DFT results

According to hybrid DFT (HSE06), ZnCrO<sub>4</sub> in P2<sub>1</sub>/c has a calculated least direct gap of 3.61 eV and a calculated band gap with spin-orbit coupling of 3.58 eV.